DFT results

| compound | symmetry | theory | remark | E_f [eV atom⁻¹] |
|---|---|---|---|---|
| InAg3O2 | #67 | LAK | doubtful: it includes the strain energy of another functional's geometry | -0.4 |
| Tb2GdNi9In6 | P-62m | PBE+U | - | -0.3 |
| Hf5CuSn3 | #193 | DFT-PBE | doubtful: it includes the strain energy of another functional's geometry | -0.4 |
| CsCl-type SnSb | - | DFT-r2SCAN | - | 0.3 |